[r2SCAN] Al7Au3Pr (space group R-3c, rhombohedral): plasma frequency = 3.6 eV, rms Fermi velocity = 0.72 ×10⁶ m/s, ω_log = 19 meV, coupling-weighted RMS phonon energy = 25 meV, λ⟨(ħω)²⟩ = 120 meV², phonon energy at which the cumulative electron-phonon coupling λ(ω) reaches half its total = 19 meV
[r2SCAN+rVV10] AgCuGaInTe4 (space group I-4, tetragonal), T/K = 300: ω at 50% κph accumulation (100 nm grains) = 34 cm^-1, ω at 90% κph accumulation (100 nm grains) = 82 cm^-1
[HSE06 + SOC] layered perovskite F4MgRb2, free carriers (electrons): 600 K Seebeck coefficient when doped to 1e+18 carriers per cubic centimeter = -496 uV/K, 600 K Seebeck coefficient when doped to 1e+19 carriers per cubic centimeter = -300 uV/K, 600 K Seebeck coefficient when doped to 1e+20 carriers per cubic centimeter = -125 uV/K
[r2SCAN] TaZn2 (space group P63/mmc, hexagonal): relative volume increase due to zero-point motion = 0.38 % of volume, 300 K volume = 14.70 Å³ per atom, density at 300 K = 11.74 g/cm³, bulk modulus without zero-point or thermal effects = 167 GPa, volumetric elastic modulus at 0 K = 165 GPa, volumetric elastic modulus at 300 K = 161 GPa
[r2SCAN] Ge2O7SrZr (space group C2, monoclinic): Raman shift of the strongest line = 517 cm^-1, area percentage of the strongest Raman peak = 14, Raman efficiency of the strongest peak = 47 ×10⁻⁹ per cm per sr, spectrally integrated Raman efficiency (all bands) = 340 ×10⁻⁹ per cm per sr, mean ε∞ = 3.43
[r2SCAN] BaF4Pd (space group I4/mcm, tetragonal): position of the strongest infrared absorption band = 480 cm^-1, IIR of the strongest band = 422 km/mol, total intensity of the IR-active modes = 1254 km/mol, highest infrared-active longitudinal optical mode frequency = 557 cm^-1
[r2SCAN] Ag2Cr2S6Sb (space group C2/m, monoclinic), T/K = 300: ω at 50% κph accumulation = 69 cm^-1, ω at 90% κph accumulation = 157 cm^-1
[r2SCAN] Ag3AsS4 (space group P-43n): mean ε∞ = 7.44
[r2SCAN + SOC] CIPSe (space group P-31c, trigonal), p-type transport (remark: The undoped crystal's own electrons and holes change the coefficient by 10 μV/K or more up to 10¹⁹ per cm³ at 600 K and up to 10²⁰ at 900 K, and the second set's often at heavier doping and lower temperature too. Those values, of which some even have their sign reversed, hang on the gap, and on giving electrons and holes the same relaxation time. r2SCAN usually makes a gap too narrow. HSE06 gives these bands a gap of 1.22 eV): 900 K Seebeck coefficient when doped to 1e+18 carriers per cubic centimeter = -296 uV/K, 900 K Seebeck coefficient when doped to 1e+19 carriers per cubic centimeter = -248 uV/K, 900 K Seebeck coefficient when doped to 1e+20 carriers per cubic centimeter = 322 uV/K, 900 K Seebeck coefficient when doped to 1e+21 carriers per cubic centimeter = 211 uV/K
[r2SCAN] chalcopyrite magnesium germanium arsenide: max. longitudinal piezo coefficient e = 0.07 C/m², maximum d33 over all directions = 0.9 pC/N, largest shear piezoelectric strain coefficient = 1.8 pC/N, magnitude of the hydrostatic piezoelectric coefficient dh = 0.0 pC/N, piezoelectric voltage constant g33 maximized over crystal orientation = 8.3 mV m/N, max. thickness-mode k² = 0.0 %
[r2SCAN] N3PSi (space group Cc, monoclinic), T/K = 300: third-order force as a percentage of the second-order force for classical thermal displacements = 11, percentage contribution of four-phonon processes to the scattering of heat-carrying phonons = 4, wave-like tunneling share of κL in percent = 0.00
[r2SCAN + SOC] LaTaS4 (space group I41/amd), holes: 600 K Seebeck coefficient when doped to 1e+18 carriers per cubic centimeter = 700 uV/K, 600 K Seebeck coefficient when doped to 1e+19 carriers per cubic centimeter = 501 uV/K, 600 K Seebeck coefficient when doped to 1e+20 carriers per cubic centimeter = 305 uV/K, 600 K Seebeck coefficient when doped to 1e+21 carriers per cubic centimeter = 121 uV/K
[HSE06 + SOC] CuOSY (space group P4/nmm, tetragonal), free carriers (electrons): 900 K Seebeck coefficient when doped to 1e+18 carriers per cubic centimeter = -524 uV/K, 900 K Seebeck coefficient when doped to 1e+19 carriers per cubic centimeter = -329 uV/K, 900 K Seebeck coefficient when doped to 1e+20 carriers per cubic centimeter = -157 uV/K
[r2SCAN] CCa4N4 (space group Pnma, orthorhombic): theoretical Eg = 2.14 eV
[r2SCAN] zinc-blende BP (space group F-43m) (remark: signs depend on the cell's orientation): electro-optical coefficient r41 = 0.37 pm/V
[r2SCAN] B2Rh6Sn5 (space group P-62m, hexagonal): relative increase in electrical resistivity with temperature at 300 K = 0.37 % per K, volume resistivity at 77 K = 3.1 μΩ-cm, 300 K resistivity of a 8 nm line along the most conductive of the three axes = 44 μΩ-cm, current-weighted carrier mean free path ℓ (300 K) = 13 nm, τ_Drude (300 K) = 21 fs, electronic thermal conductivity κe at 300 K estimated using the Wiedemann-Franz law = 37 W/m-K
[r2SCAN+rVV10] GeOSe (space group P21/c): cV(298 K) = 0.369 J g⁻¹ K⁻¹
[r2SCAN + SOC] Cu2Se3Si (space group Cmc21, orthorhombic) (remark: The undoped crystal's own electrons and holes change the coefficient by 10 μV/K or more up to 10¹⁸ per cm³ at 900 K, and the second set's often at heavier doping and lower temperature too. Those values hang on the gap, and on giving electrons and holes the same relaxation time. r2SCAN usually makes a gap too narrow. HSE06 gives these bands a gap of 1.68 eV): carrier concentration n = p in the undoped material at 600 K = 6.9e+15 cm⁻³, carrier concentration n = p in the undoped material at 900 K = 4.1e+17 cm⁻³
[r2SCAN + SOC] NaLa2TaO6 (space group P21/c), holes: 900 K Seebeck coefficient when doped to 1e+18 carriers per cubic centimeter = 843 uV/K, 900 K Seebeck coefficient when doped to 1e+19 carriers per cubic centimeter = 645 uV/K, 900 K Seebeck coefficient when doped to 1e+20 carriers per cubic centimeter = 446 uV/K, 900 K Seebeck coefficient when doped to 1e+21 carriers per cubic centimeter = 248 uV/K
[r2SCAN] Mo2C (space group P-3m1): F_vib(50 K) = 61 meV atom⁻¹, F_vib(100 K) = 59 meV atom⁻¹, F_vib(200 K) = 49 meV atom⁻¹, F_vib(298 K) = 31 meV atom⁻¹, F_vib(600 K) = -61 meV atom⁻¹, F_vib(1000 K) = -240 meV atom⁻¹
[r2SCAN] europium(II) tetraborate (space group Pmn21, orthorhombic) (remark: without LO-TO splitting): highest optical phonon frequency at Γ = 1341 cm^-1
[r2SCAN] LaMg2Pd (space group Cmcm, orthorhombic): phonon energy at 50% accumulation of the 77 K electrical resistivity = 9.0 meV
[r2SCAN] MgO3Pt (space group R3c, rhombohedral): F_vib(50 K) = 75 meV atom⁻¹, F_vib(100 K) = 75 meV atom⁻¹, F_vib(200 K) = 68 meV atom⁻¹, F_vib(298 K) = 56 meV atom⁻¹, F_vib(600 K) = -17 meV atom⁻¹, F_vib(1000 K) = -168 meV atom⁻¹
[r2SCAN+U] Ba5Co4Gd8O21 (space group I4/m, tetragonal) (remark: has imaginary modes; without LO-TO splitting): highest optical phonon frequency at Γ = 586 cm^-1